Computed values

CdScS2Cl [P2/m]
functional: PET-MAD-S 1.6 (machine-learned potential)
formation enthalpy: -1.39 eV atom⁻¹

TaVMoC2 [R3m]
functional: PBE
formation enthalpy: -0.42 eV atom⁻¹

GeInSbSe4 [R3m]
functional: PBE+D3(BJ)
formation enthalpy: -0.18 eV atom⁻¹

Bi2P2Te3 [R-3m]
functional: r2SCAN
remark: doubtful: it includes the strain energy of another functional's geometry
formation enthalpy: 0.21 eV atom⁻¹

Y3Fe5Ge [Imma]
functional: PBE
formation enthalpy: -0.03 eV atom⁻¹

In5AlSb6 [#8]
functional: MACE-MPA-0 (machine-learned potential)
formation enthalpy: -0.12 eV atom⁻¹

HfTi2CN2 [#164]
functional: PBE
remark: doubtful: it includes the strain energy of another functional's geometry
formation enthalpy: -1.47 eV atom⁻¹

LaYTe6 [Amm2]
functional: PBEsol
remark: doubtful: it includes the strain energy of another functional's geometry
formation enthalpy: -1.02 eV atom⁻¹

ZrTiN2 [P4/mmm]
functional: PBE
remark: doubtful: it includes the strain energy of another functional's geometry
formation enthalpy: -1.66 eV atom⁻¹

Sn2SeTe3 [P3m1]
functional: r2SCAN
remark: doubtful: it includes the strain energy of another functional's geometry
formation enthalpy: -0.02 eV atom⁻¹

K5AgS3 [#189]
functional: PBE+D4
remark: doubtful: it includes the strain energy of another functional's geometry
formation enthalpy: -0.81 eV atom⁻¹

ordered HgS0.5Se0.5 [#156]
functional: r2SCAN
remark: doubtful: it includes the strain energy of another functional's geometry
formation enthalpy: -0.20 eV atom⁻¹

NbMoRu6 [#123]
functional: PBE
formation enthalpy: -0.07 eV atom⁻¹

Hf3Ti4N7 [#12]
functional: WC
formation enthalpy: -2.17 eV atom⁻¹

Si2CGe [P3m1]
functional: PBEsol
formation enthalpy: 0.31 eV atom⁻¹

Cu4In3Sn [#25]
functional: LDA
remark: doubtful: it includes the strain energy of another functional's geometry
formation enthalpy: 0.02 eV atom⁻¹

WNb3Si4 [Pm]
functional: PET-MAD-S 1.6 (machine-learned potential)
remark: doubtful: it relaxed to a cell whose proportions differ from the given one's by over 8%
formation enthalpy: -0.47 eV atom⁻¹

LaSnPb2 [#123]
functional: PBE
formation enthalpy: -0.49 eV atom⁻¹

ordered Hf0.25Ti0.75Si [#11], P21/m order with 30% unlike pairs
functional: RPBE
remark: doubtful: it includes the strain energy of another functional's geometry
formation enthalpy: -0.73 eV atom⁻¹

IrRuNiAl3 [#156]
functional: PBEsol
formation enthalpy: -0.78 eV atom⁻¹

W2SSe3 [P-3m1], P-3m1 order with 20% unlike pairs
functional: SevenNet-l3i5+D3(BJ) (machine-learned potential)
formation enthalpy: -0.67 eV atom⁻¹

Nb2O5 [#59]
functional: PBEsol
remark: doubtful: it includes the strain energy of another functional's geometry
formation enthalpy: -2.72 eV atom⁻¹
experiment: Nb2O5 (phase not stated): formation enthalpy = -1905 kJ/mol (298 K)

MnFePt6 [#123]
functional: PBE
remark: doubtful: it includes the strain energy of another functional's geometry
formation enthalpy: -0.25 eV atom⁻¹

ordered Ga1.5Al0.5O3 [#155], R32 order with 38% unlike pairs
functional: revPBE
remark: doubtful: it includes the strain energy of another functional's geometry
formation enthalpy: -1.91 eV atom⁻¹

PbGe2C [R3m]
functional: AM05
formation enthalpy: 0.71 eV atom⁻¹

Sn4C3Ge [#115]
functional: PET-OMat-S (machine-learned potential)
formation enthalpy: 0.72 eV atom⁻¹

Ag4TiSe2S2 [#113]
functional: LDA
formation enthalpy: -0.43 eV atom⁻¹

TiNb2TaO8 [#6]
functional: PBE
formation enthalpy: -2.70 eV atom⁻¹

ordered Ge0.5Si1.5C3 [#160]
functional: rev-vdW-DF2
formation enthalpy: 0.68 eV atom⁻¹

Pb3CGe2 [#8]
functional: vdW-DF-cx
formation enthalpy: 0.80 eV atom⁻¹

MgSc2Si2O8 [#165]
functional: PBE
formation enthalpy: -3.00 eV atom⁻¹

Ga4Al2N3P3 [#8]
functional: PBE
remark: doubtful: it includes the strain energy of another functional's geometry
formation enthalpy: -0.45 eV atom⁻¹